Calculated properties

SnGeSi4O12 (C2) was studied in WC (remark: doubtful: it includes the strain energy of another functional's geometry), where its heat of formation equals -2.36 eV atom⁻¹.
In3Al2As5 (Imm2) was studied in r²SCAN+rVV10 (remark: doubtful: it includes the strain energy of another functional's geometry), where its heat of formation equals -0.44 eV atom⁻¹.
Within LDA, SnSi3 (P3) (remark: doubtful: it includes the strain energy of another functional's geometry) is found to have a heat of formation of 0.10 eV atom⁻¹.
Pb2LaNbS3O3 (Pmm2) was studied in PBE (remark: doubtful: it includes the strain energy of another functional's geometry), where its heat of formation equals -1.58 eV atom⁻¹.